DFT results

## hafnium diselenide, Sb_{Se} in a sheet, at an equibiaxial in-plane strain of -0.8%, 1 of every 24 replaced
DFT (LDA) results
work function Φ: 5.62 eV

## GST124, neutral Vac_{Sb} (site 1 of 2) in a sheet, 28-atom supercell
DFT-PBEsol results
remark: doubtful
work function Φ: 4.90 eV

## (110) MnCoB4 surface (Pmm2), slab thickness = 4.7 Å
DFT (LDA) results
remark: doubtful
work function Φ: 5.34 eV

## (100) HfIrSi2 surface (Pmn21), slab thickness = 4.0 Å
revPBE results
work function Φ: 4.41 eV